First-principles data

Q: What does r²SCAN give for InGa2Al3P6 (P3m1)?
A: The εs is 10.5.